r²SCAN+rVV10 gives the LiAlO2(100) (γ-LiAlO2 type)–Ta(110) interface (remark: this method failed a lab check: a work of adhesion's change between two substrates) a contact angle of 125 degrees.